DFT-HSE06 predicts that cubic CuIr2Sn (space group Fm-3m) has a bulk modulus of 236 GPa.
SevenNet-l3i5 (machine-learned potential) predicts that monoclinic Ba2O8Sn3 (space group C2/m) has a bulk modulus of 95 GPa.
DFT (LDA) gives BaAlF6 (space group Fm-3m) a bulk modulus of 53 GPa.
MACE-MPA-0 (machine-learned potential) gives rhombohedral ordered MgAl0.5In1.5O4 (space group R-3m) a bulk modulus of 140 GPa.
PET-OMat-S+D3(BJ) (machine-learned potential) predicts that hexagonal KSe2Ta (space group P-6m2) has a bulk modulus of 71 GPa.
DFT-PBEsol gives monoclinic Ge2MoSi2V (space group Cm) a bulk modulus of 181 GPa.
PET-MAD-S 1.6 (machine-learned potential) predicts that tetragonal AsFrNa2Se4 (space group I-42m) has a bulk modulus of 21 GPa.
DFT-PBEsol gives monoclinic CdO6RuSr2 (space group C2/m) a bulk modulus of 129 GPa.
DFT-HSE06 predicts that orthorhombic Nb2Ta4V (space group Cmmm) has a bulk modulus of 201 GPa.
DFT-HSE06 gives Ti3Ge (space group I4/mmm) a bulk modulus of 139 GPa.
DFT-PBEsol gives Hf4InAl (space group P-6m2) a bulk modulus of 118 GPa.
DFT-r2SCAN predicts that tetragonal CaPtSiSn2 (space group I4mm) has a bulk modulus of 82 GPa.